LDA on r2SCAN+rVV10 geometries gives a free-standing (100) film of 6 cation layers cut from polar orthorhombic (Pca21) HfO2 (polar axis c, 1×2 cell, bare, doped with 2 In for Hf and 1 O vacancy per 51 Å² cell, dopants in the outermost cation layer) (remark: not checked against measurements; the doped film is only metastable) a solution energy per In from bixbyite-type (C-type) In2O3, precipitating monoclinic HfO2 of 0.023 eV per In and a dopant-induced shift in the vacuum-level step ΔE_vac (dopant side minus far side) of -0.12 eV.